Simulation summary

Within r²SCAN shifted to the HSE06 gap, GaTaO4 (gallium tantalate) (C2/m) is found to have a direct absorption onset at α = 1 μm⁻¹ of 5.68 eV, a calculated absorption onset relative to the band gap of 0.26 eV, a direct absorption onset at α = 10 μm⁻¹ of 6.21 eV, a direct contribution to the absorption coefficient at 589 nm of 0.00 per μm and an ideal solar conversion efficiency of a 0.5 micron thick PV cell without phonon-assisted absorption of 0.0 %.
Within r²SCAN+U+rVV10 shifted to the HSE06 gap, Cl5 Co1 Hg1 K1 (C2/c) is found to have a direct absorption onset at α = 1 μm⁻¹ of 3.58 eV, a calculated absorption onset relative to the band gap of 0.43 eV, a direct absorption onset at α = 10 μm⁻¹ of 3.92 eV, a direct contribution to the absorption coefficient at 589 nm of 0.00 per μm and an ideal solar conversion efficiency of a 0.5 micron thick PV cell without phonon-assisted absorption of 1.0 %.
Cs1 Li2 Se4 Ta1 (Ama2) was studied in r²SCAN+rVV10 shifted to the HSE06 gap, where its direct absorption onset at α = 1 μm⁻¹ equals 3.27 eV, its calculated absorption onset relative to the band gap equals 0.25 eV, its direct absorption onset at α = 10 μm⁻¹ equals 3.52 eV, its direct contribution to the absorption coefficient at 589 nm equals 0.00 per μm and its ideal solar conversion efficiency of a 0.5 micron thick PV cell without phonon-assisted absorption equals 2.2 %.
C10H14AgNO6S (P2_1) was studied in r²SCAN+rVV10 shifted to the HSE06 gap, where its direct absorption onset at α = 1 μm⁻¹ equals 3.17 eV, its calculated absorption onset relative to the band gap equals 0.00 eV, its direct absorption onset at α = 10 μm⁻¹ equals 3.33 eV, its direct contribution to the absorption coefficient at 589 nm equals 0.00 per μm and its ideal solar conversion efficiency of a 0.5 micron thick PV cell without phonon-assisted absorption equals 2.8 %.